Calculated properties

Calculations on a Ga atom (bonded to 4 O; 3.34 Å from the defect) at interstitial H (charge +1; as a hydroxyl; nearest metals In at 2.6 Å, In at 2.7 Å, Ga at 2.8 Å, In at 2.8 Å and Ga at 2.9 Å) in amorphous In-Ga oxide (In:Ga = 1:1) with HSE06 on r2SCAN geometries (remark: such values missed their lab check; a learned potential made the glass) yield a gallium-71 quadrupolar coupling C_Q of -10.6 MHz.
With HSE06 ΔSCF on r2SCAN geometries, we obtain for the As-vacancy pair (As_N–V_N) in wurtzite gallium nitride (space group P6_3mc, no. 186) (charge +1, atom: As with 4 Ga at 2.26 to 2.29 Å, part of the defect) (remark: such values missed their lab check) an As 3d core-level binding energy shift relative to substitutional As on the Ga site in charge state +2 of -4.72 eV.